Computed values

- Bi16Mg7InO48 [Fmmm, #69]: DFT-r2SCAN bulk modulus 143 GPa
- LiBa2In3 [Cm]: r²SCAN+rVV10 (remark: the magnetic order is undecided) largest atomic moment 0.08 μB, magnetisation 0.03 T, size of the spin polarisation at Fermi level 24 %